DFT results

| Formula | System | Theory | Remark | Bader charge on the reacting Si atom in the transition state [e] | Bader charge on the reacting O atom in the transition state [e] | Bader charge on the reacting Hf atom in the transition state [e] | Bader charge on the reacting Cl atom in the transition state [e] |
|---|---|---|---|---|---|---|---|
| dried amorphous SiO2 surface exposing strained Si sites (free OH density 1.4 nm⁻²) | reaction HfCl4 → HfCl3* + Cl* (opening one of the surface's Si-O bonds), 1.45 nm² surface unit cell | r2SCAN+rVV10 | one patch of a glass that a learned potential made; the slab has a lower form | 3.30 | -1.50 | 2.52 | -0.68 |